Simulation summary

[r2SCAN molecular dynamics] Si(100)-(2×1) surface with one OH and one H per dimer (all OH on one side of the dimer row) after substitution of Cl for OH at 3.4 sites/nm², recoil ejection of Cl from the surface, single recoil event of 5.035 eV, outermost Cl knocked outward at 0° to the surface normal, 1 Cl-Si bond to the substrate, 1.18 nm² supercell at 0 K: ΔE_pot at 10.18 fs = 0.92 eV, ΔE_pot at 22.53 fs = 2.10 eV, ΔE_pot at 37.93 fs = 3.12 eV, ΔE_pot at 55.53 fs = 3.82 eV, ΔE_pot at 79.73 fs = 4.13 eV, ΔE_pot at 108.33 fs = 4.20 eV
[r2SCAN molecular dynamics] clean W(100), one impact of a neutral 15 eV He atom, normally incident, aimed 1.46 Å from one top-layer W atom and 1.59 Å from another, substrate temperature 0 K, depths relative to the highest substrate atom, negative above it (remark: one trajectory, not a mean): ΔE_pot at 0.5 fs = 0.06 eV, ΔE_pot at 2.9 fs = 0.21 eV, ΔE_pot at 5.4 fs = 0.62 eV, ΔE_pot at 7.9 fs = 1.63 eV, ΔE_pot at 10.5 fs = 4.28 eV, ΔE_pot at 13.6 fs = 7.01 eV
[r2SCAN molecular dynamics] clean Pt(111), one impact of a neutral 4 eV Xe atom, impact at 45° to the surface normal on a slab at 0 K, incoming line at perpendicular distances of 0.44 and 1.89 Å from two uppermost Pt atoms, depth positive below the highest host atom and negative above (remark: one trajectory, not a mean): ΔE_pot at 431.4 fs = 0.63 eV